First-principles data

| formula | space group | system | functional | remark | result |
|---|---|---|---|---|---|
| FeS (iron(II) sulfide) | - | two-dimensional crystal | DFT-PBE | - | DOS within ~0.2 eV of E$_{F}$ 0.517 states/eV per atom |
| CoCrO$_{4}$ (cobalt chromate) | Pnma, no. 62 | +1.5% shear, axes [001] and [100] | DFT-PBEsol | - | magnetization M 0.13 Bohr magnetons per atom |
| Al2PAs | R3m | +2.25% biaxial strain in the (11-20) plane, other dimensions held | DFT-PBE | - | computed band gap 1.42 eV |
| K2PtH6 | Fm-3m | +2.4% biaxial strain in the (110) plane, other dimensions held | DFT-PBE | - | computed band gap 3.98 eV |
| AlYIn$_{2}$O$_{6}$ | P3m1, no. 156 | pressurized to 9 GPa | DFT-PBEsol | - | computed band gap 1.92 eV |
| Li$_{4}$TaCo$_{3}$O$_{8}$ | R$\bar{3}$m, no. 166 | ε_[0001] = -1.5%, uniaxial | DFT-PBEsol | doubtful | magnetization M 0.62 Bohr magnetons per atom |
| PbSn3O4 | Cm | - | rev-vdW-DF2 | - | unit cell dimension a 5.120 Å; unit-cell parameter b 4.714 Å; length of lattice vector c 12.05 Å; mass per unit volume 7.164 g/cm³; average nearest-neighbor distance 2.169 Å; interaxial angle β in the conventional cell 91.33 deg |
| Au$_{3}$Pd$_{4}$Sn$_{2}$ | P$\bar{3}$m1, no. 164 | - | DFT-PBE | doubtful | DOS within ~0.2 eV of E$_{F}$ 0.703 states/eV per atom |